transition-state theory on optB88-vdW//r2SCAN+rVV10 (no better than guessing on published processes) gives the initial uptake of (2,4-dimethylpentadienyl)(ethylcyclopentadienyl)ruthenium after the inhibitor 3-hexyne (100 Pa; a full layer wherever it stays) on bare (100)-oriented TiN relative to amorphous Si3N4 with surface group densities of 4.3 nm⁻² for NH2 and 4.3 nm⁻² for NH (10 Pa precursor partial pressure) (remark: r2SCAN+rVV10 missed its lab check on sticking probabilities; first steps on ideal surfaces, not a film's selectivity; one patch of a glass that a learned potential made; the slab has a lower form; this approach missed its lab check on selectivity; uptake on Si3N4 may be too low; uptake on TiN(100) is rough) a log₁₀ of the uptake selectivity ratio, TiN(100) over Si3N4, at 250 °C of -33.2 and a log₁₀ of the uptake selectivity ratio, TiN(100) over Si3N4, at 350 °C of -28.8.